Calculated properties

According to GW (G₀W₀@HSE06), cadmium zinc oxide (Cd2ZnO3) (Imm2, no. 44) has a calculated band gap of 2.0 eV.
According to r²SCAN+SOC, Ni13Pt3 intermetallic (Amm2, no. 38) has a MAE/V of 0.58 MJ/m³, a magnetic anisotropy ΔE of 0.051 meV per magnetic atom, an anisotropy field of 2.1 T, a magnetic hardness parameter κ of 1.22 and a theoretical maximum energy product of 97 kJ/m³.
According to r²SCAN with HSE06 band edges, antisite Ba on the Mg sublattice (Ba_Mg) in barium magnesium fluoride (Ba2Mg3F10) (C2/m, no. 12) (Wyckoff 4i, x = 0.43, y = 0, z = 0.55, growth conditions giving the defect its lowest formation energy) has a defect formation energy at mid-gap of 2.15 eV.
At the DFT (r2SCAN) level, LaCu2PuO2S2 (P4mm, no. 99) shows a 3p-projected electron count per S site in the occupied bands of 4.8 and an occupied S 3p band center relative to the valence band maximum of -4.83 eV.
At the DFT (r2SCAN) level, La4Ag3Au (Pm) shows a gold electric field gradient (V_zz) of -15.9 ×10²¹ V/m², an asymmetry parameter η of the Au EFG tensor of 0.45, a modulus of the gold nuclear quadrupole coupling e²Qq/h of 210 MHz and a highest nuclear quadrupole resonance frequency of gold of 108 MHz.
According to DFT (r2SCAN), the Mössbauer hyperfine parameters of 197Au in gold silicide (Au4Si) (Im-3m, no. 229) has a ΔE_Q(Au) of -2.15 mm/s, a gold electric field gradient (V_zz) of -20.2 ×10²¹ V/m² and an asymmetry parameter η of the Au EFG tensor of 0.00.
According to r²SCAN+U+rVV10, Fr2Fe2Cl7 (Cm) has a francium electric field gradient (V_zz) of -11.8 ×10²¹ V/m² and an asymmetry parameter η of the Fr EFG tensor of 0.82.
According to DFT (r2SCAN), TaFeRuIr intermetallic (Pmmm, no. 47) has a tantalum electric field gradient (V_zz) of 3.89 ×10²¹ V/m², a modulus of the tantalum nuclear quadrupole coupling e²Qq/h of 298 MHz and a highest nuclear quadrupole resonance frequency of tantalum of 63.8 MHz.
According to r²SCAN with HSE06 band edges, a Gd substitutional on Cd (Gd_Cd) in magnesium cadmium sulfide (Mg5CdS6) (C2/m, no. 12) (in the growth limit that most favours this defect) (remark: further charges may be stable) has an E_form at the VBM (q = +1) of -1.92 eV and an E_form at the VBM (q = 0) of 1.13 eV.
According to hybrid DFT (HSE06), hole transport in MgSiO3 orthopyroxene (remark: The holes are so heavy that they may hop rather than move in bands, which the calculation assumes) has a maximum PF/τ at 300 K of 7.7 ×10¹⁰ W/(m K² s), a maximum PF/τ at 600 K of 9.1 ×10¹⁰ W/(m K² s) and a maximum PF/τ at 900 K of 8.6 ×10¹⁰ W/(m K² s).
According to DFT (r2SCAN), nickel gallium sulfide (NiGa2S4) (C2, no. 5) has a hole effective mass at 24° from the normal to the ab plane of 0.33 m0 and a hole mass m_h at 5 degrees from [10−1] of 3.7 m0.
According to hybrid DFT (HSE06), an Au interstitial defect (Au_i) in a-HfSiO4 (⟨…⟩ over sites) (remark: this method missed its lab check; a learned potential made the glass) has a vertical transition level (0 → +1) relative to the valence band maximum of 1.37 eV, an E_CBM − ε_vert(0→+1) of 4.57 eV, a vertical transition level (0 → -1) relative to the valence band maximum of 4.36 eV, an E_CBM − ε_vert(0→-1) of 1.58 eV, a vertical transition level (-1 → 0) relative to the valence band maximum of 1.67 eV and an E_CBM − ε_vert(-1→0) of 4.27 eV.